Simulation summary

a-Ga-Zn-O (cation ratio Ga:Zn = 5:1), O atom (bonded to 3 Ga; 3.15 Å from the defect) at an O vacancy (charge 0; the missing O was bonded to 3 Ga; nearest metals Ga at 1.4 Å, Ga at 1.5 Å, Ga at 2.1 Å, Ga at 3.2 Å and Ga at 3.3 Å) / r2SCAN (remark: such values missed their lab check; a learned potential made the glass) / ¹⁷O QCC (C_Q): 4.68 MHz / electric field gradient asymmetry parameter: 0.79
dissociation of GaHCl into GaH and Cl in the gas phase / B2GP-PLYP-D3(BJ)//ωB97X-D3(BJ) (remark: not checked against measurements) / bond dissociation energy at 0 K: 2.93 eV
Au_W in free-standing monolayer 2H-WS2 / rev-vdW-DF2 / favored charge state with the Fermi energy at the gap centre: 0.00 e
anatase TiO2, (112) film at 0% biaxial strain, space group I41/amd / LDA (remark: not checked against measurements) / strain-induced energy change ΔE from the zero-stress state: 0.0 meV per formula unit / avg. in-plane stress (tensile +, compressive −): 0.0 GPa
the aqueous equilibrium [Fe(H2O)6]³⁺ + C3H6NO3⁻ ⇌ [Fe(C3H6NO3)(H2O)4]²⁺ + 2 H2O, ligand, in any protonation state: L-serinate / ωB97M-V/C-PCM//B3LYP-D4 with no outer waters (remark: the same calculation in ωB97M-V/SMD missed its lab check) / log10 of the complex formation constant at 25 °C: 35.2
acetic acid adsorbed on Si(100)-(2×1), with one Cl on each dimer atom, not dissociated, surface concentration 0.85E14 cm-2 / r2SCAN+rVV10 (remark: not checked against measurements) / E_ads (negative for stable adsorption): -0.30 eV
ThCr2Si2-type Co2ScSi2 / r2SCAN (remark: not checked against measurements) / spin-summed Fermi surface area: 21.2 Å⁻² / ⟨v_F⟩: 5.05 ×10⁵ m/s / Fermi-level DOS per atom: 0.410 states/(eV atom)
monoclinic (P21/c) Hf0.25Zr0.75O2 with Sc on 6.25% of the cation sites and compensating vacancies on 1.56% of the O sites, stress-free, one quasi-random Zr23Hf7Sc2O63 cell / r2SCAN+rVV10 / mean strain-clamped static permittivity, electronic plus ionic: 18.8 / minimum principal static dielectric constant (clamped, constant strain): 15.7 / intermediate principal component of the static permittivity tensor (clamped): 19.7 / ε_max^S (static, largest principal value): 21.1
gaseous PdO(OH)⁺, triplet, cation of: hydroxooxopalladium / r2SCAN-D4//ωB97X-D3(BJ) (remark: the singlet is spin-contaminated, so the true gap may differ much) / singlet energy relative to the triplet (without ZPE): 0.19 eV
HfO2 in the tetragonal P42/nmc phase with 12.5% cerium substitution on the cation sublattice, epitaxially strained to the (111) plane of the polar phase at +2% biaxial strain, in its own lowest-energy orientation, single Hf28Ce4O64 SQS / r2SCAN+rVV10 (remark: this method missed its lab check; the tetragonal cell is distorted, and is tetragonal only on average) / mean strain-clamped static permittivity, electronic plus ionic: 30.6 / static ε_zz at fixed strain, z along the film normal and the fourfold axis at about 55° to z: 25.2 / minimum principal static dielectric constant (clamped, constant strain): 22.7 / intermediate principal component of the static permittivity tensor (clamped): 29.6 / ε_max^S (static, largest principal value): 39.5
titanium-doped HfO2 in the polar Pca2_1 phase, Ti on 6.25% of cation sites, (001) film, in-plane biaxial strain 0%, a single quasi-random Hf30Ti2O64 configuration / r2SCAN+rVV10 / average QTAIM atomic charge of Ti: 2.36 e / average QTAIM atomic charge of Hf: 2.73 e / average QTAIM atomic charge of O: -1.35 e
gas-phase reaction Ag(OtBu) → Ag + OtBu / PBE0-D3(BJ) (remark: not checked against measurements) / bond dissociation enthalpy (BDE) at 298 K: 170.4 kJ mol⁻¹ / entropy of reaction at 298 K and 1 bar: 123 J/(mol K)
reaction of adsorbed NH3 with adsorbed O to give adsorbed NH2 and adsorbed OH on Mo(110) pre-covered with 8.0 O atoms per nm², periodic surface cell of 1.12 square nanometres / harmonic transition-state theory on optB88-vdW//rev-vdW-DF2 (remark: the same calculation in rev-vdW-DF2 missed its lab check on clean surfaces' barriers) / lg(k_f/s⁻¹) at 200 °C, site-normalised, unit coverages: 2.2 / lg(k_f/s⁻¹) at 300 °C, site-normalised, unit coverages: 4.0 / lg(k_f/s⁻¹) at 400 °C, site-normalised, unit coverages: 5.3 / 300 °C reverse rate constant per site at unit coverages, log10(k/s⁻¹): 7.1
pristine monoclinic HfO2(-111), surface Hf atom (bonded to 6 O, and to S of the adsorbate; 1.3 Å below the adsorbate-free surface's top heavy atom) beside reacted H2S (split into SH (on Hf) and H (on O)), adsorbed at an areal density of 0.76/nm² / r2SCAN ΔSCF on r2SCAN+rVV10 geometries (remark: its lab check passed, but had no case like this; other products may be lower; less sure for a transition metal in a compound) / Hf 4f7/2 relative binding energy (substrate line set to zero): -0.11 eV / initial-state component of the Hf 4f7/2 binding energy shift with respect to the substrate line: -0.10 eV / final-state contribution to the Hf 4f7/2 core-level shift relative to the substrate peak: -0.01 eV
N2H4* → 2 NH2* on Cp-precovered Ru(0001) (1.3 Cp/nm²), periodic surface cell of 1.59 square nanometres / RPBE//rev-vdW-DF2 (remark: any barrier to entering the layer is left out) / TS energy vs. gas-phase reactant: -0.10 eV
fcc Ir(111) under a graphene monolayer, 102 Å² surface cell / r2SCAN + Boltzmann transport (remark: this method missed its lab check) / 1 - p (0 for a specular surface): 0.510 / thickness-normalized surface resistivity contribution, Δρ·t per surface, thick film: 2.99 μΩ cm nm
zinc-blende GeSi (F-43m), Zn on Ge's site / HSE06 (remark: may be too deep) / charge-state transition level (0/-) referenced to the VBM: 0.27 eV / charge-state transition level (0/-) under the CBM: 0.82 eV / charge-state transition level (-/2-) referenced to the VBM: 0.56 eV / charge-state transition level (-/2-) under the CBM: 0.53 eV
gas-phase dissociation GeH2(NCMe) → GeH(NCMe) + H, NCMe: acetonitrile / CCSD(T)//ωB97X-D3(BJ) (remark: not checked against measurements) / bond dissociation energy at 0 K: 2.95 eV
elementary step *SiCl2OC(CH3)(CHC(CH3)(O)) → *SiClOC(CH3)(CHC(CH3)(O)) + *Cl on the Si termination of IrSi(011) (cell axes b < a < c) / r2SCAN+rVV10//rev-vdW-DF2 (remark: the same calculation in rev-vdW-DF2 missed its lab check) / activation energy from the adsorbed reactant: 0.17 eV
(111) SrTiO3/SrZrO3 perovskite SL, single P21/c domain at 0 K, 1 then 3 cation planes repeated, cell clamped at its stress-free dimensions, pseudocubic axes c ≥ b ≥ a / PBEsol (remark: not checked against measurements; omits the quantum motion that keeps real SrTiO3 non-polar) / k value normal to the layers between fields of ±1 MV/cm: 51.6 / field-induced out-of-plane polarization at 1 MV/cm: 4.48 μC/cm2 / stored energy density at an out-of-plane field of 1 MV/cm: 2.23 J/cm³
2H-WS2 (space group P63/mmc) with Nb replacing 4.17% of the W atoms (7.7×10²⁰ cm⁻³), layered bulk crystal, periodic neutral dopants, pristine r2SCAN+rVV10 cell, no SOC / LAK on r2SCAN+rVV10 geometries (remark: the same calculation in HSE06 missed its lab check) / calculated bandgap shift upon doping, measured between the host-like band edges: -0.051 eV
SiCl4 adsorbate on the clean (100) surface of copper, not dissociated, surface concentration 0.99E14 cm-2 / r2SCAN+rVV10 (remark: this method missed its lab check; at best metastable, as a reacted form is lower in r2SCAN+rVV10) / E_ads (negative for stable adsorption): -0.56 eV
NiSi2 (#225), freestanding 1.34-nm-diameter nanowire oriented along the [110] direction, Ni14Si27 per period, 41 atoms in total / RPBE on rescaled r2SCAN geometries (remark: this method missed its lab check on elements' work functions) / workfunction ϕ: 4.53 eV
F on O's site in amorphous Ga2O3, at an O site originally bonded to Ga at 1.83 Å, Ga at 1.93 Å, Ga at 1.95 Å, Fermi level at the conduction band minimum, against ½F2 and ½O2 / HSE06 (remark: a learned potential made the glass; not checked against measurements; one site in one model) / formation energy in charge state +1: 0.26 eV / formation energy in charge state -1: 0.95 eV
4H-SiC (#186), Mg–H complex (Mg_Si–H_i), 4H polytype, charge +1, spin 1, on the quasi-cubic site of Si, about Cs symmetry, nucleus: Si with 4 C at 1.86 to 1.88 Å, 1.86 Å from the atom with the most spin, mean of 2 alike / r2SCAN on HSE06 geometries / spin density integrated over the atom's Voronoi cell: 0.003 electrons
amorphous In-Ga-Zn-O (In:Ga:Zn = 10:1:1), In atom (neighbours O at 2.09, 2.09, 2.16, 2.18 and 2.28 Å; nearest metal In at 3.36 Å; 2.5 Å from the defect) at an O vacancy (charge +2; the missing O was bonded to 3 In; nearest metals In at 2.3 Å, In at 2.3 Å, In at 2.5 Å, In at 3.1 Å and In at 3.2 Å) / HSE06 on r2SCAN geometries (remark: such values missed their lab check, which had only other elements; a learned potential made the glass; the sign means little, as η is near 1) / ¹¹⁵In quadrupolar coupling constant C_Q: 304 MHz / electric field gradient asymmetry parameter: 0.90
oxygen vacancy in low-density amorphous InGaZnO4 (5.53 g/cm³), N = 168 atoms, sample 2 / HSE06 + transition-state theory with r2SCAN prefactors (remark: a learned potential made the glass; not checked against measurements) / activation energy of the defect diffusion coefficient, charge +2, 100–400 °C: 1.53 eV / log10 of the diffusion prefactor in cm²/s (charge +2, 100 to 400 °C): -2.5
the reaction NH3* + Cl* → NH2* + HCl* on Al/Ir-terminated IrAl(110) / rev-vdW-DF2 / N–H distance in the transition state, breaking bond: 1.81 Å / H–Cl distance in the transition state, forming bond: 1.36 Å / magnitude of the imaginary vibrational wavenumber at the saddle point, slab kept rigid: 88 cm⁻¹ / Bader charge on the adsorbate in the transition state (net): -0.54 e / change in forward activation energy on including zero-point energy: -0.14 eV
α-Si3N4 (#159), Ta interstitial / r2SCAN with HSE06 band edges (remark: a lower state may be missing; such peaks were too low in GaN) / free-to-bound emission peak (radiative electron capture, initial q = +2): 2.82 eV
an isolated pair of neutral Cl and Bi atoms, lowest electronic state found, relative to the separate atoms / scalar-relativistic PBE0 (remark: not checked against measurements; lacks spin-orbit coupling, which matters here) / potential energy of interaction with the atoms 1 Å apart: 176.7 eV / potential energy of interaction with the atoms 1.1 Å apart: 118.4 eV / potential energy of interaction with the atoms 1.2 Å apart: 79.91 eV / potential energy of interaction with the atoms 1.3 Å apart: 53.57 eV / potential energy of interaction with the atoms 1.4 Å apart: 35.29 eV / potential energy of interaction with the atoms 1.5 Å apart: 22.57 eV
amorphous In-Ga-Zn-O (In:Ga:Zn = 2:1:3), O atom (of a hydroxyl; neighbours In at 2.11 Å (which has 5 O), In at 2.25 Å (6 O); H at 0.980 Å; 0.98 Å from the defect) at interstitial H (charge -1; as a hydroxyl; nearest metals In at 2.5 Å, Zn at 2.7 Å, In at 2.8 Å, In at 2.8 Å and In at 3.1 Å) / LAK ΔSCF on r2SCAN geometries (remark: a learned potential made the glass; it may ionize in a larger cell; metals trap two of the electrons, and in HSE06 such forms are almost never as stable as charge +1; includes a lasting rearrangement of the glass; without the cell's charged background, about 0.2 eV higher per unit of positive charge) / O 1s core-level shift (CLS) from the mean O binding energy in the pristine film: 1.07 eV
second intermediate in the aqueous cleavage of the Si-O bond of Si(NH2)(OH)2-OSiH3 (a cluster model of silicon oxynitride) by acid hydrolysis with H3O⁺, 3 further explicit waters, etchant at 1 mol/L, associative path; at this point: adduct / B3LYP-D4/C-PCM / internuclear distance of the scissile Si–O bond to the leaving group: 1.653 Å